We ran rev-vdW-DF2 on the band of the C-C stretch of CH3 bonded to C (mixed with the N-C stretch of CH2 bonded to C and N; the lower in wavenumber of 2 such; one mode per cell) at the reacting site after the step O-H* + (O)2Hf(NEtMe)2* → (O)3Hf(NEtMe)* + HNEtMe (earlier: Hf(NEtMe)4 binds at O-H and loses NEtMe as HNEtMe, then the grafted group loses NEtMe as HNEtMe to another O-H) on amorphous SiO2 with 4.1 OH per nm² (1.5 nm² cell) (remark: such values missed their lab check in r2SCAN+rVV10; one small patch, and a learned potential made the glass; the product may have lower forms) and found that its harmonic wavenumber is 873 cm⁻¹.
When the band of the N-H stretch of hydrogen-bonded NH bonded to two Si (one mode per cell) at the reacting site after the step N-H* + SiPh(OMe)3 → N-SiPh(OMe)2* + MeOH on β-Si3N4(0001) functionalized with NH2 at 6.0/nm² and NH at 6.0/nm² (1.5 nm² supercell) is calculated with rev-vdW-DF2 (remark: such values missed their lab check in r2SCAN+rVV10; the product may have lower forms), the harmonic wavenumber is 3121 cm⁻¹.
We ran r²SCAN+rVV10 on the band of the Si-H stretch of SiH2 bonded to Cl and Ge (the lower in wavenumber of 2 such; one mode per cell) at the reacting site after the step SiH2Cl2(g) → SiH2Cl* + Cl* (at two bonded surface atoms (bare Si and bare Ge)) on otherwise H-covered Si(110) (1.3 nm² cell) (remark: the product may have lower forms) and found that its harmonic wavenumber is 2204 cm⁻¹, its band position with Morse anharmonic correction is 2125 cm⁻¹ and its ν̃_harm with H replaced by ²H is 1580 cm⁻¹.